Computed values

1. In2Ga2AlP5 [R3m]: PBEsol polycrystalline transverse sound velocity 3.152 km s⁻¹, Debye temperature from elastic constants 371.5 K
2. Ta2SiC [No. 123]: PBE polycrystalline transverse sound velocity 3.132 km s⁻¹, Debye temperature from elastic constants 429.1 K
3. Mo2WSn6 [C222]: PET-OMAD-S (machine-learned potential) polycrystalline transverse sound velocity 2.563 km s⁻¹, Debye temperature from elastic constants 318.3 K
4. PdPt2Ni12 [No. 12]: MACE-MPA-0 (machine-learned potential) polycrystalline transverse sound velocity 2.855 km s⁻¹, Debye temperature from elastic constants 414.2 K
5. SiGe7 [P-43m]: r2SCAN polycrystalline transverse sound velocity 3.399 km s⁻¹, Debye temperature from elastic constants 395.8 K
6. FeCoPtNi9 [No. 156]: PET-OMat-S (machine-learned potential) polycrystalline transverse sound velocity 2.978 km s⁻¹, Debye temperature from elastic constants 440.3 K
7. AlInGa4P3As3 [No. 1]: GFN1-xTB (tight binding) polycrystalline transverse sound velocity 2.670 km s⁻¹, Debye temperature from elastic constants 311.4 K
8. MgZnSi2O6 [No. 146]: PBE polycrystalline transverse sound velocity 4.651 km s⁻¹, Debye temperature from elastic constants 736.5 K